| Crystal | Method | Shortest C–Rh bond length between adsorbate and surface [Å] | d_C–H of the adsorbed species [Å] | r_max(C–C), adsorbate-internal bonds [Å] | d_C–O of the adsorbed species [Å] |
|---|---|---|---|---|---|
| CHCCO on Rh(100) | rev-vdW-DF2 | 2.03 | 1.10 | 1.43 | 1.19 |